HSE06 gives O_i near the a-Al2O3/bixbyite In2O3(001) interface (7.5 Å into the bixbyite In2O3 from interface 1, bonded to 1 In + 2 O at charge +2, bonded to 4 In at charge -2) (remark: one site in one model; the defect moves or rebonds away from this site; its depth differs with its charge) a net spin magnetic moment in charge state -1 of 1 μ_B, an O–In bond length, the shortest bond of the O atom, in charge state -1 of 2.092 angstrom, an IAO atomic charge of O for the defect in charge state -1 of -0.82 e and a Hirshfeld spin population of the most spin-polarized atom, O, charge state -1 of 0.61 μ_B.
RPBE//rev-vdW-DF2 gives the elementary step Rh(acac)* + H* → Rh* + Hacac* on the Rh(100) surface (Hacac: acetylacetone (enol), acac: acetylacetonate) (remark: this method puts whole depositions too far uphill) a ΔE of reaction with adsorbates at infinite separation of -0.04 eV.
RPBE//rev-vdW-DF2 gives the elementary step RuCl4* → RuCl3* + Cl* on B-covered Ru(0001) with 23.6 preadsorbed B atoms per nm² (supercell area of 1.02 nm²) (remark: the layer has a lower arrangement that the search missed; the barrier may be far too high, as the path may not begin at the reactant's lowest pose; the layer rearranges into a higher form than its reference, and a lower one may exist; the search may have missed a lower arrangement of the layer) an apparent activation energy relative to the gas-phase reactant of -2.44 eV and a ΔETS relative to the clean surface (gas-phase reference for both) of 1.19 eV.
rev-vdW-DF2 with HSE06 band edges predicts that C on Sb's site in stibnite Sb2S3 (Pnma) (on the 4c site with 5 S neighbours at a mean 2.70 Å, with the pure elements as reservoirs) (remark: not checked against measurements) has a defect formation energy with EF halfway between the VBM and CBM of 2.89 eV and a q minimizing the formation energy E_f(q) at EF = Eg/2 above the VBM of 1 e.